Simulation summary

Within HSEsol, Au2 La1 Si2 in I4/mmm (remark: without LO-TO splitting) is found to have a maximum zone-center phonon frequency (no LO-TO splitting) of 429 cm^-1.
Co2 Ge1 Mn1 in Fm-3m ([111] axis strained uniaxially by +1.6%) was studied in r²SCAN, where its total magnetic moment per atom equals 1.26 μB/atom. When unstrained Co2 Ge1 Mn1 (Fm-3m) is measured, the saturation moment per atom is 1.28 μB.
Within CHGNet 0.3.0+D3(BJ) (machine-learned potential), ordered SnS1.5Se0.5 in P-1 ((100) plane strained biaxially by +0.8%) (remark: without LO-TO splitting) is found to have a maximum zone-center phonon frequency (no LO-TO splitting) of 279 cm^-1.
Within r²SCAN, barium disilicide in P6_3mc is found to have a density of states within about 0.2 eV of the Fermi energy of 0.155 states/eV per atom, a free-carrier plasma energy in the ab plane of 1.755 eV, a Drude plasma frequency for light polarized along c of 1.715 eV, a direction-averaged ρλ of 76.67 10⁻¹⁶ Ω m², an in-plane ρ0 × λ (⊥ c) of 75.17 10⁻¹⁶ Ω m² and a c-axis resistivity scaling figure of merit (ρ0λ) of 79.86 10⁻¹⁶ Ω m².
Co4Ga3Ge in P4/mmm (+1% uniaxial strain along [110]) was studied in HSE12s, where its average volume per atom equals 14.8 Å3/atom.
Within GGA-PBEsol, Ba1 O6 Pt1 W1 in P312 is found to have a C13 of 64.92 GPa, a C33 of 102.2 GPa, a C44 of 32.96 GPa, a Poisson's ratio (Hill) of 0.345, a polycrystalline longitudinal sound velocity of 4.360 km s⁻¹ and a transverse elastic wave velocity in the polycrystal of 2.122 km s⁻¹.
Ti2AlC MAX phase was studied in rev-vdW-DF2, where its ΔEf equals -0.78 eV/atom.
Within PBEsol+DMFT, Se4 Te2 Ti1 W2 in P3m1 (keeping the W2CrSe4Te2 lattice) is found to have a largest paramagnetic-state d-shell local moment at long times of 0.323 μ_B, a maximum short-time (τ = 0) d-shell moment of 1.661 μ_B and a ratio of the quasiparticle effective mass to the band mass of 1.163.
Cu1 Mg1 P2 Y1 in P3m1 was studied in r²SCAN, where its harmonic mean of the directional hole effective masses equals 0.276 m0.
rock salt sodium chloride was studied in SOGGA, where its computed bandgap energy equals 5.03 eV. As measured, it has a band gap of 8.5 eV (NaCl type).
K1 La1 Pb1 Se1 Te2 in Cmcm was studied in MACE-MPA-0 (machine-learned potential) (remark: without LO-TO splitting), where its maximum zone-center phonon frequency (no LO-TO splitting) equals 138 cm^-1.
Li1 Na1 S1 in P4/nmm was studied in GGA-PBEsol, where its average volume per atom equals 17.2 Å3/atom.
HfCu5Al4 in P4/mmm was studied in HISS, where its average volume per atom equals 13.9 Å3/atom.
Within HSE06, TiRuPdGa in I-4m2 is found to have a computed bandgap energy of 0.00 eV.
Within r²SCAN, Al1 Mg1 Sc1 Y1 in F-43m is found to have an incompressibility of 62 GPa.
As1 Au2 O8 P1 in C2 was studied in GGA-PBEsol (remark: without LO-TO splitting), where its maximum zone-center phonon frequency (no LO-TO splitting) equals 1011 cm^-1.